First-principles data

Compound, Space group, System, Theory, Remark, Result
TaTiN2, "I4_1/amd, tetragonal", "vacancy-mediated copper diffusion on the nitrogen sublattice, an ordered alloy", r2SCAN meta-GGA, -, "copper Bader net charge in the minimum-energy state -1.23 e; Cu magnetic moment in the lowest-energy configuration 0.0 μB; defect-induced volume change upon relaxation, lowest-energy state 7.5 Å^3; shortest Cu-Ti distance in the lowest-energy state 2.27 Å; shortest Cu-Ta distance in the lowest-energy state 2.35 Å"
low-density non-crystalline InGaZnO4 (mass density 4.75 g/cm³), -, "O atom (bonded to 1 In and 2 Ga; 3.79 Å from the defect) at interstitial H (charge -1; as H on metal; nearest metals Zn at 1.7 Å, In at 2.2 Å, In at 2.2 Å, Ga at 2.9 Å and In at 3.3 Å)", r2SCAN meta-GGA, "not checked against measurements; a learned potential made the glass; usually not the lowest form at this charge; includes a lasting rearrangement of the glass; without the cell's charged background, about 0.2 eV higher per unit of positive charge; with the core hole its sign may differ", "O 1s BE shift (initial state only) vs. mean O BE of the defect-free film -0.13 eV; ΔEB(O 1s, initial state) with respect to the same site in the defect-free cell -0.07 eV"
4H-SiC, P63mc, "B on C's site, on the quasi-cubic site of C, net spin 2 μB at charge +1 and 1 μB at charge 0", DD-r²SCAN + one-dimensional multiphonon theory with HSE06 coupling, "such values missed their lab check badly, and real capture can be far faster", "direct non-radiative multiphonon capture cross-section for holes at 300 K, defect initially in charge state 0 1.9e-14 cm²"
amorphous HfO2 with 6.7 OH groups/nm², -, "intact adsorbed PH3, coverage 0.84 per nm²", r²SCAN on r²SCAN+rVV10 geometries, "one small patch, and a learned potential made the glass", adsorbate-induced vacuum level shift relative to the adsorbate-free surface -0.20 eV
amorphous In2O3, -, "O atom (bonded to 4 In; 2.86 Å from the defect) at interstitial H (charge -1; as a hydroxyl; nearest metals In at 2.4 Å, In at 2.5 Å, In at 2.6 Å, In at 2.8 Å and In at 3.1 Å)", r2SCAN meta-GGA, "such values missed their lab check; a learned potential made the glass; the structure isn't a minimum in HSE06; metals trap two of the electrons, and in HSE06 such forms are almost never as stable as charge +1; includes a lasting rearrangement of the glass", oxygen-17 quadrupolar coupling C_Q 1.92 MHz; electric field gradient asymmetry parameter 0.55
*CHC → *C2 + *H over Pt(111), -, -, rev-vdW-DF2, not checked against measurements, reaction energy with each species adsorbed separately 0.83 eV
Al3Y2Si2, "C2/m, monoclinic", "r2SCAN structure, axes b < c < a", r2SCAN meta-GGA, -, "ρλ product (constant mean free path, from the direction-averaged conductivity) 19.6 ×10⁻¹⁶ Ω m²"
the gas-phase reaction Zn(NEt2)2 → ZnH(NEt2) + EtN=CHMe, -, -, transition-state theory on PBE0-D3(BJ), not checked against measurements, log10 of the high-pressure-limit unimolecular rate constant k∞ in s⁻¹ at 200 °C -6.2; log10 of the high-pressure-limit unimolecular rate constant k∞ in s⁻¹ at 300 °C -2.7; log10 of the high-pressure-limit unimolecular rate constant k∞ in s⁻¹ at 400 °C -0.2